Simulation summary

compound, symmetry, case, functional, remark, result
LaY2Ni4Zn2, C2/m, "(001) surface, ending in Y over Ni", r²SCAN, -, vacuum work function 2.75 eV
SiₓTa₁₋ₓC (x = 0.967), "F4̄3m, #216", random solid solution, r²SCAN, -, mean nearest-neighbor Si–C bond distance 1.89 Å; mean nearest-neighbor Ta–C bond distance 2.03 Å
ordered Hf₀.₅Zr₀.₅O₂, "Pc, #7", "La_{Zr}-Si_{Hf} pair, an ordered alloy", HSE06, the host may rearrange around La_Zr–Si_Hf(+2); the host may rearrange around La_Zr(+2), "association energy (Fermi level at the host's own trapped hole's level, positive means attraction) 0.66 eV"
chromium mononitride(101̄0) surface, "P6̄m2, #187", "N-terminated, with Cr beneath and, on the other side, Cr-terminated, with N beneath", r²SCAN, -, average surface energy 1.94 J m-2; directionally averaged mean tensile surface stress f -0.7 N/m
MgAl2O4, Cmcm, "interstitial O, in the growth that favours it most", r2SCAN with HSE06 band edges, further charges may be stable, formation energy at the VBM for charge state 0 3.92 eV; formation energy at the VBM for charge state -1 8.19 eV; formation energy at the VBM for charge state -2 13.78 eV
Cd2 Hg1 S1 Se2, "Cmc2₁, #36", point defect F_{S}, r2SCAN+rVV10 with HSE06 band edges, further charges may be stable, ε(1−/1+) − Ev 1.16 eV; Ec − ε(1−/1+) 0.04 eV
La2Ni2O5, C2/c, "(011) surface, ending in O over 2 O", r2SCAN+U, -, perpendicular relaxation of the outermost oxygen atoms away from the slab's central plane -0.11 Å
Sr4 Te3, "R3̄m, #166", -, r2SCAN+rVV10, -, E_exfol 67.4 meV/Å²; per-atom exfoliation energy 180 meV/atom; Fermi-level DOS of the isolated layer 0.55 per eV per atom; monolayer work function 3.50 eV; monolayer thickness t (top to bottom atomic plane) 11.87 Å
Cr1 La2 O6(201̄) surface, "C2/c, #15", "terminated by 2 O, with O beneath", r²SCAN, -, surface energy per unit area 0.61 J m-2
rock-salt BaSe, Fm-3m, -, r2SCAN+rVV10 with HSE06 band edges, -, p-type Fermi-level pinning energy relative to the valence band maximum -0.47 eV; EC − EF at the n-type dopability limit -1.63 eV
wurtzite zinc(II) oxide, "P6₃mc, #186", Cu_{Zn}-Li_{Zn} pair, PBE0, -, ε(1−/0) − Ev 1.06 eV
potassium orthostannate, "P1̄, #2", "point defect Ba_{K}, site 2i at 0.26 0.91 0.33", r2SCAN with HSE06 band edges, further charges may be stable, N_unpaired (q = +1) 0.00; N_unpaired (q = 0) 1